{"compound": "Rb6Ag6SbSe17", "space_group": "C2", "method": "HSE06", "calculated max. energy gap near E_F [eV]": 1.216, "calculated occupied-unoccupied gap [eV]": 1.216, "maximum site-projected spin moment [μ_B]": 0.304}
{"compound": "NbPdSi", "space_group": "Pnma", "system": "(010) surface, 3.7 Å film", "method": "r²SCAN+D3(BJ)-ATM", "near-Fermi-level density of states (DOS, window half-width ≈ 0.2 eV) [states/eV per atom]": 0.708}
{"compound": "NbMo2Se4Te2", "system": "neutral tellurium antisite on the selenium site (TeSe) (next to 2 Mo and 1 Nb) in a sheet, supercell size: 27 atoms, reference: pure elements", "method": "OFR2", "remark": "doubtful: it includes the strain energy of another functional's geometry", "formation energy E_f [eV]": 0.57}
{"compound": "TiNb2V3N6", "space_group": "P1", "system": "neutral N vacancy (site 4 of 6), 36-atom cell", "method": "PBEsol", "average displacement of first-nearest-neighbor atoms away from the defect site [angstrom]": -0.050, "maximum displacement of a host atom from its unrelaxed position [angstrom]": 0.252}
{"compound": "MgSc2Al9", "space_group": "P4/mmm, tetragonal", "system": "neutral scandium antisite on the magnesium site (ScMg), supercell size: 48 atoms, reference: pure elements", "method": "r2SCAN", "formation energy E_f [eV]": -2.08}
{"compound": "Ta2RhCo", "space_group": "Pmmm, orthorhombic", "method": "r2SCAN", "calculated band gap [eV]": 0.00}
{"compound": "Si (silicon)", "space_group": "C2/m, monoclinic", "system": "neutral silicon vacancy (VSi) (site 2 of 3), supercell size: 54 atoms, reference: pure elements", "method": "spline MEAM (force field)", "formation energy E_f [eV]": 2.92}
{"compound": "CsSrCl3 (cesium strontium chloride)", "space_group": "P4/mbm, tetragonal", "system": "(100)-oriented surface, 11.6 Å slab", "method": "PBEsol+D4+SOC", "ionisation energy [eV]": 6.78}